DFT results

wurtzite-phase Al₀.₆₇Sc₀.₃₃N(0001) layer between two platinum (111) contacts held at the same potential, 8 cation planes thick, ordered alloy with zigzag chains of the rarer cation, fcc Pt strained to fit the film, abrupt single-domain model, polarized from bottom to top, with one N vacancy in the layer of cation plane 7 from the bottom, one per 55 Å², neutral cell by LDA on r2SCAN+rVV10 geometries (remark: not checked against measurements) → vacancy formation energy (relative to N2 at 0 K, uncorrected) 3.80 eV
wurtzite-type AlN(0001) layer contacted on both sides by grounded RhAl(110) electrodes, 8 cation planes thick, CsCl-type RhAl strained to fit the film, abrupt single-domain model, polarized from bottom to top, with one N vacancy in the outermost layer at the top interface, one per 83 Å², neutral cell by PBEsol with a finer k-mesh on r2SCAN+rVV10 geometries (remark: not checked against measurements; the electrode is strained by up to 6.4%) → vacancy formation energy (relative to N2 at 0 K, uncorrected) 3.13 eV
a shorted capacitor of wurtzite AlN (0001) between Al(111) electrodes, 8 cation planes thick, fcc Al strained to fit the film, abrupt single-domain model, polarized from bottom to top, with one N vacancy in the layer of cation plane 2 from the bottom, one per 58 Å², neutral cell by LDA on r2SCAN+rVV10 geometries (remark: not checked against measurements; an electrode reconstructed) → vacancy formation energy (relative to N2 at 0 K, uncorrected) 5.49 eV
shorted thin-film capacitor of wurtzite-structured AlN(0001) with Ni-terminated NiSi₂(001) as top and bottom electrodes, 8 cation planes thick, fluorite-type NiSi2 strained to fit the film, abrupt single-domain model, polarized from bottom to top, with one N vacancy in the outermost layer at the top interface, one per 75 Å², neutral cell by LDA on r2SCAN+rVV10 geometries (remark: not checked against measurements; an electrode reconstructed) → vacancy formation energy (relative to N2 at 0 K, uncorrected) 3.61 eV
short-circuited Ru(0001)/Pca2_1-ZrO₂(111)/Ru(0001) heterostructure, 6 cation planes thick, hcp Ru strained to fit the film, abrupt single-domain model, polarization counted from cubic fluorite, polarized from bottom to top, with one O vacancy just above cation plane 5 from the bottom (by its place in the cubic fluorite), on a site that is fourfold in the bulk, one per 46 Å², neutral cell by r2SCAN+rVV10 (remark: not checked against measurements) → vacancy formation energy (relative to O2 at 0 K, uncorrected) 5.97 eV, number of electrons that the defect gives the bottom electrode's own atoms (Bader) 0.12, number of electrons that the defect gives the top electrode's own atoms (Bader) 0.41